* hydroxylated anatase TiO2(001) slab with 4.7 terminally bound OH per nm² of surface, surface Ti atom (bonded to 6 O; 1.5 Å below the adsorbate-free surface's top heavy atom; Ti-O 1.83 to 2.18 Å) beside intact adsorbed ZrCl4, areal coverage of 0.78 per square nanometer: PBEsol ΔSCF on r²SCAN+rVV10 geometries (remark: its lab check passed, but had no case like this; the real surface's full reconstruction is left out; less sure, as electrons probably drifted into a level that the hole pulls down; less sure for a transition metal in a compound) core-level Ti 2p3/2 binding-energy shift (relative to the substrate's own line) -0.02 eV